{"formula": "W₁₂PS₁₁Se₁₂", "case": "2D form", "xc": "HSE", "remark": "doubtful", "conduction band minimum below the vacuum level [eV]": 4.9}
{"formula": "InGaAlAs₃", "sg": "P3m1, no. 156", "case": "neutral Al-on-As antisite (next to 3 Al and 1 Ga), 24-atom cell, from the pure elements", "xc": "DFT-LDA", "remark": "doubtful: it includes the strain energy of another functional's geometry", "energy of formation [eV]": 2.6}
{"formula": "Al3Ga3P2As3Sb", "sg": "Cm", "xc": "r²SCAN", "mean atomic volume [Å³/atom]": 23}
{"formula": "LuCu5", "sg": "F-43m", "case": "Zn substituting for Cu (16-fold site), 1 in 20", "xc": "GGA-PBE", "electronic density of states near the Fermi level (within about 0.4 eV) [states/eV per atom]": 0.482}
{"formula": "InGa₂AlAs₄", "sg": "R3m, no. 160", "case": "substitutional Ru on the Ga site (site 1 of 4), 1 in 12", "xc": "r²SCAN", "lattice parameter a [Å]": 4.088, "unit-cell edge length c [Å]": 80.04, "mean dopant–neighbour distance over the 4 closest atoms [Å]": 2.392, "volume change per atom [%]": -0.189}
{"formula": "Fe₂Pt₂NiPd", "sg": "P1, no. 1", "xc": "GGA-PBE", "mean bond length at the Pd site for 12-fold coordination [Å]": 2.703}
{"formula": "HfPtSi", "sg": "F-43m", "case": "neutral Hf vacancy, 24-atom cell, from the pure elements", "xc": "rSCAN", "remark": "doubtful: it includes the strain energy of another functional's geometry", "energy of formation [eV]": 5.3}
{"formula": "Mg₃ZnS₂Te₂", "sg": "Cmm2, no. 35", "xc": "GGA-PBEsol", "lattice parameter a [Å]": 8.404, "b [Å]": 8.523, "unit-cell edge length c [Å]": 5.894}
{"formula": "BaAgAs (112̄0) surface", "sg": "P6₃/mmc, no. 194", "case": "9.0 Å film", "xc": "r²SCAN", "mean NN distance [Å]": 2.801, "film thickness t from the outermost nuclear positions [Å]": 6.881, "minimum atomic pair distance r_min [Å]": 2.528}
{"formula": "PtPd₃Ni₂Si₃", "sg": "Amm2, no. 38", "xc": "PET-OMat-S (machine-learned potential)", "mean atomic volume [Å³/atom]": 13}
{"formula": "ZrMoN₂ (112̄0) surface", "sg": "P6̄m2, no. 187", "case": "6.0 Å film", "xc": "GGA-PBE", "calculated energy band gap [eV]": 0.0}
{"formula": "lithium cuprate (Li₂CuO₂)", "sg": "Immm, no. 71", "case": "(010)-oriented surface, 5.5 Å film", "xc": "GGA-PBEsol", "mean NN distance [Å]": 1.904, "film thickness t from the outermost nuclear positions [Å]": 3.814, "minimum atomic pair distance r_min [Å]": 1.874}
{"formula": "FePI", "sg": "Pmn2₁, no. 31", "case": "neutral Cu interstitial, 24-atom cell, from the pure elements", "xc": "SevenNet-0 (machine-learned potential)", "energy of formation [eV]": 1.1}
{"formula": "CoAg", "sg": "R-3m", "xc": "GGA-PBEsol", "remark": "doubtful: it includes the strain energy of another functional's geometry", "E_form [eV atom⁻¹]": 0.5}
{"formula": "K3SbTe4", "sg": "I-43m", "case": "P substituting for Te, 1 in 16", "xc": "DFT-LDA", "calculated occupied-unoccupied gap [eV]": 0.000}
{"formula": "Si₂GeC", "sg": "P4̄m2, no. 115", "case": "neutral C-on-Si antisite, 32-atom cell, from the pure elements", "xc": "SevenNet-0 (machine-learned potential)", "remark": "doubtful: it relaxed to a cell whose proportions differ from the given one's by over 8%", "energy of formation [eV]": 1.9}
{"formula": "Hf₃ZrO₈", "sg": "Pmm2, no. 25", "case": "neutral Hf vacancy (site 2 of 2), 24-atom cell", "xc": "GGA-PBEsol", "mean radial displacement of the defect's first coordination shell (positive outward) [Å]": 0.136, "largest displacement of a host atom [Å]": 0.177}
{"formula": "SnGeSeTe", "sg": "P2₁/m, no. 11", "case": "2D form, 1 layer", "xc": "DFT-LDA", "remark": "doubtful: it includes the strain energy of another functional's geometry", "E_form [eV atom⁻¹]": 0.0}
{"formula": "Sc2Ge2S5", "sg": "P-3m1", "xc": "r²SCAN+rVV10", "hole effective mass (harmonic mean over directions) [m0]": 0.392}
{"formula": "ruthenium (Ru)", "case": "(101̄0)-oriented surface, 7.1 Å film", "xc": "GGA-PBE", "electronic density of states near the Fermi level (within about 0.2 eV) [states/eV per atom]": 1.443}
{"formula": "In₃AlN₄", "sg": "Pm, no. 6", "xc": "GGA-PBE", "lattice parameter a [Å]": 5.610, "b [Å]": 3.449, "unit-cell edge length c [Å]": 6.021}
{"formula": "SnSSe", "sg": "Pm", "case": "sheet, 1 layer", "xc": "PBE+D3(BJ)", "hole effective mass (harmonic mean over directions) [m0]": 0.373}
{"formula": "Ga4Al2N5P", "sg": "P3m1", "case": "Sn substituting for Al (next to 4 N), 1 in 8", "xc": "r²SCAN+rVV10", "electronic density of states near the Fermi level (within about 0.4 eV) [states/eV per atom]": 0.063}
{"formula": "Li2GaPTe", "sg": "P4/mmm", "case": "(110) surface, 10.1 Å film", "xc": "PET-OMAD-S (machine-learned potential)", "surface energy γ [J/m²]": 0.3}